Calculated properties

CaAlTaO5 (C2/c), N on O's site, site 4e at 0 0.07 0.25 by DD-RSH-CAM → (2+/3+) defect level above the top of the valence band 2.62 eV, (2+/3+) defect level below the bottom of the conduction band 4.65 eV, (1-/0) defect level above the top of the valence band 3.44 eV, (1-/0) defect level below the bottom of the conduction band 3.83 eV
Sr2GaSiP (P21/m, #11), chromium-on-gallium substitution (CrGa) by r2SCAN+rVV10 with HSE06 band edges → (1-/0) defect level above the top of the valence band 0.41 eV, (1-/0) defect level below the bottom of the conduction band 0.03 eV
ordered Mg0.75Zn0.25S (P-43m, #215), sulfur-on-zinc antisite (SZn) by r2SCAN with HSE06 band edges → (2-/1-) defect level above the top of the valence band 2.70 eV, (2-/1-) defect level below the bottom of the conduction band 1.40 eV
Mg2InSbN4 (Pmn21), Li on Mg's site by r2SCAN with HSE06 band edges (remark: further charges may be stable) → (1-/0) defect level above the top of the valence band 0.87 eV, (1-/0) defect level below the bottom of the conduction band 1.37 eV
ternary skutterudite Rh2Ge3Se3 (R-3, #148), arsenic-on-selenium substitution (AsSe), Wyckoff site 18f, x = 0.02, y = 0.19, z = 0.33 by r2SCAN with HSE06 band edges → (1-/0) defect level above the top of the valence band 0.01 eV, (1-/0) defect level below the bottom of the conduction band 0.96 eV
ReI3 (P21/m, #11), missing iodine atom (VI), Wyckoff 4f, x = 0.15, y = 0.59, z = 0.98 by r2SCAN+rVV10 with HSE06 band edges → (0/1+) defect level above the top of the valence band 0.71 eV, (0/1+) defect level below the bottom of the conduction band 0.62 eV
alpha-quartz SiO2 (P3221, #154), lithium interstitial defect paired with a gallium-on-silicon substitution (Li(i)–Ga(Si)) by DFT (r2SCAN) (remark: Ga_Si–Li_i(-2) can rearrange into a lower defect; the host may rearrange around Ga_Si–Li_i(-2); some electrons of Ga_Si–Li_i(-2) may be the host's own; Ga_Si–Li_i can rearrange into a lower defect) → (2-/0) defect level above the top of the valence band 6.45 eV
Na6MgS4 (P63mc, #186), chlorine-on-sulfur substitution (ClS), crystallographic site 6c, frac. coords. [0.19, 0.81, 0.6] by hybrid DFT (HSE06) → (0/1+) defect level above the top of the valence band 3.49 eV, (0/1+) defect level below the bottom of the conduction band 0.07 eV
Li3SbO4 (P2/c, #13), silicon-on-antimony substitution (SiSb) by hybrid DFT (HSE06) (remark: further charges may be stable) → (1-/1+) defect level above the top of the valence band 1.62 eV, (1-/1+) defect level below the bottom of the conduction band 3.53 eV
beta-Ga2O3, oxygen self-interstitial paired with the oxygen self-interstitial (O(i)–O(i)) by DFT (r2SCAN) → (0/2+) defect level above the top of the valence band 0.44 eV, (2-/0) defect level above the top of the valence band 1.93 eV
Ga2TeS2 (I41md, #109), nickel-on-gallium substitution (NiGa) by r2SCAN+rVV10 with HSE06 band edges → (1-/0) defect level above the top of the valence band 0.82 eV, (1-/0) defect level below the bottom of the conduction band 2.19 eV, (2-/1-) defect level above the top of the valence band 2.42 eV, (2-/1-) defect level below the bottom of the conduction band 0.60 eV
K4SnO4 (P-1, #2), aluminum-on-tin substitution (AlSn) by hybrid DFT (HSE06) → (1-/0) defect level above the top of the valence band 2.02 eV, (1-/0) defect level below the bottom of the conduction band 1.99 eV
K3Cd2SbO6 (C2/m, #12), antimony-on-cadmium antisite (SbCd) by hybrid DFT (HSE06) → (1+/3+) defect level above the top of the valence band 2.05 eV, (1+/3+) defect level below the bottom of the conduction band 1.28 eV
Pt2SnS6 (C2/m, #12), sulfur-on-tin antisite (SSn) by DD-RSH-CAM (remark: further charges may be stable) → (0/1+) defect level above the top of the valence band 0.41 eV, (0/1+) defect level below the bottom of the conduction band 1.58 eV
Mg3SeS2 (Immm, #71), missing selenium atom (VSe) by hybrid DFT (HSE06) (remark: further charges may be stable) → (1+/2+) defect level above the top of the valence band 1.86 eV, (1+/2+) defect level below the bottom of the conduction band 1.37 eV, (0/1+) defect level above the top of the valence band 2.24 eV, (0/1+) defect level below the bottom of the conduction band 0.98 eV
rock-salt LaP (Fm-3m, #225), lanthanum self-interstitial (La(i)) by r2SCAN+rVV10 with HSE06 band edges (remark: further charges may be stable) → (2+/3+) defect level above the top of the valence band 0.12 eV, (2+/3+) defect level below the bottom of the conduction band 0.01 eV, (1+/2+) defect level above the top of the valence band 0.12 eV, (1+/2+) defect level below the bottom of the conduction band 0.00 eV, (0/1+) defect level above the top of the valence band 0.12 eV, (0/1+) defect level below the bottom of the conduction band 0.00 eV